DFT results

crystal & symmetry & functional & ΔE_mix vs. I4/mmm TaMnPt2 and I4/mmm TaVPt2 [meV/atom] & Poisson's ratio νH in the Hill approximation & polycrystalline longitudinal elastic wave velocity vl [km/s] & polycrystalline shear wave velocity [km/s] & θD^el [K] \\
\hline
Pt4VMnTa2 & Cmmm & HSE & -0.503 & 0.299 & 4.652 & 2.493 & 333.6 \\